{"compound": "CH₂CHCH adsorbate on Mo(110)", "method": "rev-vdW-DF2", "q_ads (Bader) [e]": -1.08, "change in work function due to adsorption of one adsorbate per 1.12 nm² [eV]": -0.36, "upper end of the adsorbate's harmonic vibrational spectrum [cm-1]": 3039}
{"compound": "hexagonal zirconium germanide Zr₅Ge₃", "space_group": "P6₃/mcm", "system": "r2SCAN structure", "method": "HSE06 + Boltzmann transport with a constant mean free path", "remark": "not checked against measurements", "Δρ⊥/ρ0 (orbital, averaged over three axes, Bλ = 100 T·nm) [%]": 1.6, "Δρ⊥/ρ0 (orbital, averaged over three axes, Bλ = 1000 T·nm) [%]": 40, "orbital LMR at B × MFP = 100 T nm (mean of three axes) [%]": 0.57, "orbital LMR at B × MFP = 1000 T nm (mean of three axes) [%]": 12}
{"compound": "one W atom on defect-free freestanding single-layer 1T-TiS₂", "method": "rev-vdW-DF2 on r2SCAN+rVV10 geometries", "remark": "not checked against measurements; a trap on the path costs more to leave; assumes that the spin changes freely", "trans-sheet penetration energy barrier measured from the as-landed position [eV]": 0.65}
{"compound": "a-InGaZnO₄ model prepared by cooling at 3 K/ps", "system": "O atom (bonded to 2 In and 1 Ga; 3.07 Å from the defect) at interstitial H (charge -1; as H on metal; nearest metals Ga at 1.7 Å, Zn at 1.9 Å, Ga at 2.4 Å, Ga at 2.6 Å and Ga at 3.2 Å)", "method": "r2SCAN", "remark": "such values missed their lab check; a learned potential made the glass; usually not the lowest form at this charge", "electric quadrupole coupling constant C_Q of the O-17 nucleus [MHz]": 5.36, "electric-field-gradient (EFG) asymmetry η": 0.32}
{"compound": "gaseous CH2ClBr", "system": "name: bromochloromethane", "method": "B2GP-PLYP-D3(BJ)//ωB97X-D3(BJ)", "remark": "not checked against measurements", "AEA to a weakly bound anionic complex of fragments [eV]": 0.93}
{"compound": "orthorhombic tantalum nickel phosphide TaNiP", "space_group": "Pnma", "system": "r2SCAN structure, axes b < a < c", "method": "r2SCAN + spin-orbit coupling + Boltzmann transport with a constant mean free path", "remark": "not checked against measurements", "Δρ⊥/ρ0 (orbital, averaged over three axes, Bλ = 100 T·nm) [%]": 6.5, "Δρ⊥/ρ0 (orbital, averaged over three axes, Bλ = 1000 T·nm) [%]": 200, "orbital LMR at B × MFP = 100 T nm (mean of three axes) [%]": 2.0, "orbital LMR at B × MFP = 1000 T nm (mean of three axes) [%]": 26}
{"compound": "Si₄O₅N₂ in non-crystalline form", "system": "reaction Si-N + H2O → Si-OH + H-N of one molecule with one Si-N bond, at one 1.73 Å bond picked as typical, with the attacked Si bonded to 2 O and 2 N, and the leaving N to 3 Si at angles of 107° and 129° to the bond", "method": "r2SCAN on r2SCAN+rVV10 geometries", "remark": "not checked against measurements; a learned potential made the glass; other bonds change too", "E(pre-reaction complex) − E(empty glass) − E(free molecule) [eV]": -0.43}
{"compound": "low quartz (SiO₂)", "system": "defect pair of B substituting for Si and C substituting for Si (B_Si–C_Si), charge 0, spin 1/2, about C1 symmetry", "method": "DD-PBE0 on HSE06 geometries", "net unpaired spin on all boron atoms combined [electrons]": 0.00, "net unpaired spin on all carbon atoms combined [electrons]": 0.00, "net unpaired spin on all oxygen atoms combined [electrons]": 1.00, "net unpaired spin on all silicon atoms combined [electrons]": 0.00}
{"compound": "free-standing (110) slab of polar orthorhombic (Pca21) HfO₂ with 8 cation layers", "system": "polar axis c, at -3% biaxial strain, bare", "method": "r2SCAN+rVV10", "remark": "not checked against measurements; it may have no barrier to the lower form; only metastable", "avg. bond length (cation layer no. 1 from the surface, top/bottom avg.) [Å]": 2.046, "avg. bond length (cation layer no. 2 from the surface, top/bottom avg.) [Å]": 2.101, "avg. bond length (cation layer no. 3 from the surface, top/bottom avg.) [Å]": 2.105, "avg. bond length (cation layer no. 4 from the surface, top/bottom avg.) [Å]": 2.107}
{"compound": "gas-phase reaction Hf(N(CH3)2)4 → Hf(N(CH3)2)3 + N(CH3)2", "method": "rev-vdW-DF2//PBE0-D3(BJ)", "remark": "not checked against measurements", "reaction enthalpy ΔrH at T = 298 K [kJ/mol]": 372.1}
{"compound": "bcc Tl", "system": "r2SCAN structure", "method": "HSE06 + Boltzmann transport with a constant mean free path", "remark": "not checked against measurements; the lattice has imaginary phonons at 295 K in one or more functionals", "Δρ⊥/ρ0 (orbital, averaged over three axes, Bλ = 100 T·nm) [%]": 0.79, "Δρ⊥/ρ0 (orbital, averaged over three axes, Bλ = 1000 T·nm) [%]": 21, "orbital LMR at B × MFP = 100 T nm (mean of three axes) [%]": 0.62, "orbital LMR at B × MFP = 1000 T nm (mean of three axes) [%]": 11}
{"compound": "gaseous Co(NH2NH)(CO)2", "method": "ωB97X-D3(BJ)", "permanent electric dipole moment (μ) [D]": 3.89}
{"compound": "Si", "system": "interstitial Al (Alᵢ), in its lowest form at each charge", "method": "r2SCAN", "relaxation volume ΔV_rel of the +2 charge state, Fermi energy at the valence band edge [Å3]": 12.2, "V_rel (q = +2, EF = CBM) [Å3]": 6.5, "change in formation energy per unit tensile biaxial strain in the (001) plane for charge state +2 with the Fermi level at the valence band maximum [meV/%]": -93, "slope of defect formation energy vs. tensile strain, uniaxial stress along [110], charge +2, Fermi level at the valence band edge [meV/%]": -44}
{"compound": "the reaction SiICH3* → CH3* + SiI* on Si-terminated NbSi2(10-12)", "method": "harmonic transition-state theory on r2SCAN+rVV10//rev-vdW-DF2", "remark": "the same calculation in rev-vdW-DF2 missed its lab check on barriers; a pose with a barely broken bond is lower; the surface itself rearranges", "log10 kb (s⁻¹ per site, unit coverages) at 300 °C": -1.7}
{"compound": "reaction Ru(EtCp)* + O* → Ru(cyclo[C(CH2CH3)CCHCHCH])* + OH* on Ru(10-15)", "method": "optB88-vdW//rev-vdW-DF2", "remark": "the same calculation in rev-vdW-DF2 missed its lab check; the barrier may be far too high, as the path may not begin at the reactant's lowest pose", "activation barrier with respect to the separately adsorbed reactants [eV]": 1.59}
{"compound": "orthorhombic Si₂CN₄", "space_group": "Aea2", "system": "Mg substituting for Si (Mg_Si)", "method": "r2SCAN", "remark": "this charge state isn't settled", "Bader charge on Mg for defect charge state q = +4 [e]": 1.74, "Bader charge on Mg for defect charge state q = -2 [e]": 1.72}
{"compound": "N(CH3)2 adsorbed on Si-terminated tetragonal MoSi2(112) precovered with 14.5 Si per nm²", "system": "1.24 nm² cell", "method": "RPBE//rev-vdW-DF2", "remark": "the same calculation in rev-vdW-DF2 missed its lab check on clean surfaces; the layer is metastable", "formation energy taking CH₄(g), NH₃(g) and H₂(g) as reference states [eV]": 1.40, "ΔE_ads relative to the clean surface (positive = weaker adsorption) [eV]": -0.12}
{"compound": "cubic Al", "space_group": "Fm3̄m", "system": "interstitial S (Sᵢ)", "method": "r2SCAN", "point-defect relaxation volume from a 216-site supercell calculation [Å3]": 34.6, "nearest defect atom–Al distance [Å]": 2.21}
{"compound": "β-Ga2O3", "space_group": "C2/m", "system": "C on O's site next to N on O's site, charge 0, spin 1/2, on the O site with 3 Ga at a mean 1.87 Å and the O site with 3 Ga at a mean 1.87 Å, about Cs symmetry, nucleus: O with 3 Ga at 1.84 to 1.96 Å, 3.11 Å from the atom with the most spin, mean of 2 alike", "method": "r2SCAN on HSE06 geometries", "remark": "this charge is never the stable one; in a test radical the isotropic part was over 25% off the all-electron value", "isotropic hyperfine parameter a for ¹⁷O [MHz]": -18.0, "oxygen-17 anisotropic hyperfine constant b, defined by A∥ = a + 2b [MHz]": -5.58}
{"compound": "the bcc W(110) / fcc Rh(111) junction", "system": "listed from the bottom up, matched at 5:6 surface cells, strained by up to 1.9%, each crystal's close-packed rows turned from the last one's by 19°", "method": "r2SCAN", "remark": "an idealized interface; a lower structure may exist", "out-of-plane layer separation Δz across the Rh-on-W interface [Å]": 2.25, "min. interfacial d(W-Rh) (bottom W to top Rh) [Å]": 2.44}
{"compound": "the gas-phase dissociative ionization e⁻ + GaMe2(NHMe) → GaMe2⁺ + NHMe + 2 e⁻", "method": "CCSD(T)//ωB97X-D3(BJ)", "remark": "not checked against measurements", "thermochemical reaction threshold ΔE(0 K) [eV]": 9.75}
{"compound": "SiHF₂(ads) → SiHF(ads) + F(ads) on Si-terminated CoSi₂(111)", "method": "RPBE//rev-vdW-DF2", "remark": "not checked against measurements", "ΔE of reaction with adsorbates at infinite separation [eV]": 0.26}
{"compound": "GeH₄ on an otherwise clean Cu(111) surface", "system": "coverage 1.14 per nm², reacted: split into GeH3 (on Cu) and H (on Cu), 1 Ge-H bond opened", "method": "rev-vdW-DF2", "remark": "the same calculation in r2SCAN+rVV10 missed its lab check; other products may be lower", "reactive chemisorption energy, gas-phase reference (negative = exothermic) [eV]": -0.81}
{"compound": "gaseous GaCl(NH3)", "system": "name: amminechlorogallium", "method": "ωB97X-D3(BJ)", "ZPE [eV]": 1.038, "lowest harmonic vibrational frequency [cm-1]": 27, "maximum harmonic vibrational wavenumber [cm-1]": 3635}
{"compound": "Hf on Mo's site in free-standing monolayer 2H-MoS2", "method": "rev-vdW-DF2", "remark": "such values missed their lab check", "(1−/2−) defect level above the top of the valence band [eV]": 1.64, "(1−/2−) defect level below the bottom of the conduction band [eV]": 0.09, "ε(-1/-2) − E_vac [eV]": -4.52}
{"compound": "a-InGaZnO (In:Ga:Zn = 1:2:1)", "system": "O atom (bonded to 1 In, 2 Ga and 1 Zn; 3.32 Å from the defect) at interstitial H (charge -1; as a hydroxyl; nearest metals Ga at 2.5 Å, Ga at 2.6 Å, Ga at 2.6 Å, Ga at 2.6 Å and In at 2.6 Å)", "method": "HSE06 on r2SCAN geometries", "remark": "such values missed their lab check; a learned potential made the glass; metals trap two of the electrons, and in HSE06 such forms are almost never as stable as charge +1", "electric quadrupole coupling constant C_Q of the O-17 nucleus [MHz]": 2.16}
{"compound": "hydroxylated bixbyite In₂O₃(111) surface bearing 3.4 bridging OH/nm², after 3.4 OH/nm² were substituted by Cl", "system": "reaction OH(surface) + HCl(g) → Cl(surface) + H2O(g), 1.78 nm² cell", "method": "r2SCAN+rVV10", "remark": "not checked against measurements", "mean energy change of the reaction on going from zero to this coverage [eV]": -0.72, "average reaction energy from 2.3 per nm² to this coverage [eV]": -0.36}
{"compound": "a-Al₂O₃ slab with 7.2 surface OH per nm²", "system": "reaction O-[C4H12NSi]* + Ru(EtCp)2 → O-Ru(EtCp)* + [C4H12NSi]EtCp (Ru(EtCp)2 = bis(ethylcyclopentadienyl)ruthenium) at a full inhibitor layer of bis(dimethylamino)dimethylsilane (bound by SiMe2(NMe2)2 + H* → SiC4H12N* + C2H7N; 1.8 per nm²), less one molecule per cell,, 1.11 nm² cell", "method": "HSE06-D3(BJ)//r2SCAN+rVV10", "remark": "not checked against measurements; one patch of a glass that a learned potential made; the slab has a lower form", "ΔEr for forming the adsorbed products from the non-interacting reactants [eV]": 3.22, "energy of the separated products relative to the separated reactants [eV]": 3.95}
{"compound": "Co(0001) (clean surface)", "system": "Cl atom (bonded to 3 Co of the surface; one of 2 alike) of reacted AlCl3 (split into AlCl (on Co) and 2 × Cl (on Co)), coverage 1.19 per nm²", "method": "RPBE ΔSCF on r2SCAN+rVV10 geometries", "remark": "its lab check passed, but had no case like this; other products may be lower", "Cl 2p3/2 core-level binding energy (CLBE, Fermi-level reference, aligned to one measured peak) [eV]": 198.67}
{"compound": "gas-phase reaction Ge(nPr)Cl3 → GeHCl3 + propene", "method": "ωB97M(2)//PBE0-D3(BJ)", "remark": "not checked against measurements", "enthalpy of activation at 298 K (one step) [kJ/mol]": 336.3}
{"compound": "Mo(NH3)(CO)2 adsorbed on Mo/N-terminated β-Mo2N(001)", "method": "rev-vdW-DF2", "remark": "the surface itself rearranges", "q_ads (Bader) [e]": -1.31, "change in work function due to adsorption of one adsorbate per 1.08 nm² [eV]": -0.94, "upper end of the adsorbate's harmonic vibrational spectrum [cm-1]": 3459}
{"compound": "6-fold site of α-AlF₃(011̄2)", "system": "vacancy left by removing a top Al atom (originally bonded to 6 F) and 3 F, 1.92 nm² cell", "method": "HSE06-D3(BJ)//r2SCAN+rVV10", "remark": "not checked against measurements", "change in energy once the other metal atoms can change sites [eV]": -0.30}